Si–N bond cleavage in Si(NH2)3-N(CH3)SiH3 (a cluster model of SiCN) by OH⁻ in aqueous solution, 3 extra explicit H2O, [etchant] = 1 M, associative pathway by ωB97M-V/SMD//B3LYP-D4 (remark: this method missed its lab check) → Gibbs energy of the fourth transition state relative to the separated reactants (Si-N breaks and 2 H transfers, 25 °C) 63.9 kJ/mol, Gibbs energy of the product complex relative to the separated reactants (25 °C) -26.8 kJ/mol
N-decorated O vacancy near the interface of amorphous SiO2 on amorphous InGaZnO4, at a depth of 0.8 Å in amorphous InGaZnO4 from interface 1 by TASK (remark: one site in one model; a metastable level in HSE06; the glass itself may hold the carrier; the same calculation in HSE06 missed its lab check) → transition level above valence band of amorphous InGaZnO4 (+1/0) 0.54 eV
Ge_Zn with added H near the a-Al2O3/a-InGaZn4O7 interface, at a depth of 2.3 Å in amorphous InGaZn4O7 from interface 1 by r²SCAN (remark: one site in one model; includes a wider rearrangement of the stack; not checked against measurements) → binding energy (positive if bound) relative to a free H atom (charge +2 before and after) 1.25 eV
the reaction BCl2* → BCl* + Cl* on Ru(0001) by optB88-vdW//rev-vdW-DF2 (remark: the same calculation in rev-vdW-DF2 missed its lab check) → activation barrier from the adsorbed reactant 0.04 eV
c-BN, interstitial Na, defects of charge +1, ignoring scattering from mobile carriers by r²SCAN + T-matrix and Boltzmann transport (remark: this method missed its lab check on dopants that give free carriers; the defect's scattering is probably a little low) → threshold defect concentration (lowering the lattice thermal conductivity at 300 K by 10%) 3.2e+18 cm⁻³, threshold defect concentration (lowering the lattice thermal conductivity at 300 K by 50%) 4.8e+19 cm⁻³
the gas-phase dissociative electron attachment e⁻ + Nb(NtBu)H2 → Nb(NtBu)H⁻ + H by B2GP-PLYP-D3(BJ)//ωB97X-D3(BJ) (remark: not checked against measurements; a ground state's spin is unsure) → thermochemical threshold energy at 0 K 2.31 eV
gas-phase dissociation Sc(OMe) → Sc + OCH3 by ωB97M-V//ωB97X-D3(BJ) (remark: not checked against measurements; unsure, as CCSD(T) disagrees) → bond dissociation energy at 0 K 4.35 eV
w-AlN, Al-site Ir by DD-RSH-CAM → emission width at 300 K (hole capture at charge -1) 0.63 eV
ordinary-density a-SiO2 constructed with a bond-switching algorithm, one CH4 molecule, guest at the saddle point in one glass model's migration bottleneck, inside a ring with 8 Si and 8 O members, centred 2.13 Å from the nearest atom before gas insertion, tightest contact H to O 2.18 Å by r²SCAN+rVV10 (remark: the glass is a bond-switching model) → harmonic wavenumber of the guest with the glass held still (7th highest mode) 1370 cm-1, harmonic wavenumber of the guest with the glass held still (8th highest mode) 1340 cm-1, harmonic wavenumber of the guest with the glass held still (9th highest mode) 1340 cm-1, harmonic wavenumber of the guest with the glass held still (10th highest mode) 530 cm-1, harmonic wavenumber of the guest with the glass held still (11th highest mode) 460 cm-1, harmonic wavenumber of the guest with the glass held still (12th highest mode) 440 cm-1
dissociation of adsorbed CH3 into adsorbed CH2 and H on Mo/N-terminated β-Mo2N(001) by RPBE//rev-vdW-DF2 (remark: not checked against measurements) → reaction energy (each species adsorbed separately) 0.00 eV
copper (111) substrate carrying an adsorbed layer of atomic oxygen, A = 0.9 nm² by rev-vdW-DF2 → work function (1.1 per nm²) 5.24 eV, mean Bader charge per adsorbate (1.1 per nm²) -0.94 e, work function (4.4 per nm²) 5.94 eV, mean Bader charge per adsorbate (4.4 per nm²) -0.92 e
H2S on the hydroxylated (111) surface of cubic bixbyite In2O3, 3.4 bridging OH nm⁻², associative (non-dissociative) adsorption at 0.56 nm⁻² by HSE06-D3//r²SCAN+rVV10 (remark: not checked against measurements; at best metastable, as a reacted form is lower in r2SCAN+rVV10) → adsorption energy (negative if bound) -0.66 eV
dissociation step Al(CH3)(a) → Al(a) + CH3(a) on molybdenum (321) by rev-vdW-DF2 → Al-C distance in the transition state (breaking bond) 2.61 Å, magnitude of the transition state's imaginary frequency (rigid slab) 78 cm-1, net Bader charge on the adsorbate in the transition state 0.12 e, zero-point correction to the forward barrier -0.04 eV
HF-induced Si–O bond scission in Si(CH3)2(OH)–OH (low-k OSG cluster model) in water, 3 extra explicit H2O, [etchant] = 1 M, associative pathway by LC-ωPBE-D3(BJ)/SMD//B3LYP-D4 (remark: this method missed its lab check) → Gibbs energy of the reactant complex relative to the separated reactants (25 °C) 21.1 kJ/mol, Gibbs energy of the first transition state relative to the separated reactants (Si-F forms and 3 H transfers, 25 °C) 88.8 kJ/mol, Gibbs energy of the intermediate relative to the separated reactants (adduct, 25 °C) 89.1 kJ/mol, Gibbs energy of the product complex relative to the separated reactants (25 °C) -0.4 kJ/mol
gas-phase reaction CH3NHCH2CH2N(CH3)CH3 → CH3N(CH3)CHCH2 + CH3NH2 by r²SCAN+rVV10//PBE0-D3(BJ) (remark: the same calculation in ωB97M-V missed its lab check on main-group barriers) → activation enthalpy at 298 K (one step) 254.3 kJ/mol
InGaZnO4 (space group R3m) with 6.25% W substitution on the In sublattice (7.7×10²⁰ cm⁻³), crystal with Ga and Zn in separate layers, periodic array of neutral dopants, at the undoped r2SCAN lattice, site symmetry 3m, no spin-orbit coupling by LAK on r²SCAN geometries (remark: not checked against measurements) → calculated band gap of the undoped host 1.978 eV
β-Si3N4(0001) slab carrying 6.0 OH and 6.0 NH surface groups per nm², reaction N-H* + Hf(OiPr)4 → N-Hf(OiPr)3* + iPrOH (Hf(OiPr)4 = tetraisopropoxohafnium), supercell area of 1.50 nm² by rev-vdW-DF2//r²SCAN+rVV10 (remark: r2SCAN+rVV10 missed its lab check on barriers; a lower path may exist; the slab has a lower form) → activation barrier (from the adsorbed state) 1.16 eV, transition-state energy (relative to the separated reactants) -0.25 eV
3C-CSi, Si-site Ni, M_tot = 2 μ_B at q = 0, M_tot = 3 μ_B at q = -1 by HSE → mass-weighted displacement ΔQ between the charge states (0/-1) 0.65 amu^½ Å, largest displacement of an atom between the charge states (0/-1) 0.04 Å
gas-phase dissociative ionization e⁻ + Si(iPr)3 → Si(iPr)2⁺ + iPr + 2 e⁻ by ωB97M-V//ωB97X-D3(BJ) (remark: not checked against measurements) → thermochemical threshold energy at 0 K 9.55 eV
the gas-phase ligand exchange NbF5 + Al(CH3)3 → Nb(CH3)F4 + Al(CH3)2F by r²SCAN-D4//ωB97X-D3(BJ) (remark: not checked against measurements) → transition-state enthalpy at 298 K (relative to the separated reactants, singlet path, step 2 of 2) -76.5 kJ/mol
a free-standing (001) film of 8 cation layers cut from monoclinic (P21/c) Hf0.5Zr0.5O2, Hf and Zr in alternate planes, with 2 H2O taken up on each face per 27 Å² cell by one-shot HSE06 on r²SCAN+rVV10 orbitals and geometries (remark: not checked against measurements; sensitive to the arrangement of H) → change in ionisation energy from the bare film (from the bulk band edge, mean of both faces) -1.34 eV
amorphous In-Ga-Zn oxide (In:Ga:Zn = 2:1:1), In atom (neighbours O at 2.10, 2.18, 2.18, 2.20, 2.29 and 2.39 Å; nearest metal In at 3.20 Å; 5.14 Å from the defect) at an O vacancy (charge +1; the missing O was bonded to 3 In and 1 Zn; nearest metals In at 1.9 Å, Zn at 2.2 Å, In at 2.3 Å, In at 2.4 Å and Ga at 3.3 Å) by r²SCAN (remark: a learned potential made the glass; this form is never the stable one in HSE06) → net s spin on the atom (in its PAW sphere) 0.002 electrons, net p spin on the atom (in its PAW sphere) 0.000 electrons, net d spin on the atom (in its PAW sphere) 0.000 electrons
clean, 2×1-reconstructed (001) face of silicon, band of the antisymmetric Si-Cl stretch of Cl bonded to Si (one mode per cell) at the reacting site after the step SiH2Cl2(g) → SiHCl2* + H* (at the two atoms of one dimer (bare Si and bare C)), simulation cell of 2.4 nm² by r²SCAN+rVV10 (remark: not checked against measurements; this method's intensities are noisy on Si and Ge, and weak ones by twofold or more; the product may have lower forms) → infrared intensity (per cell, field normal to the surface) 0.0 km/mol
layered hexagonal (held flat) GaN with Lu on 8.33% of the cation sites, clamped to the wurtzite phase's (0001) plane at -1% biaxial strain, one quasi-random Ga44Lu4N48 cell by HSE06 on r²SCAN+rVV10 geometries (remark: this method missed its lab check) → calculated band gap (counting any defect levels) 3.28 eV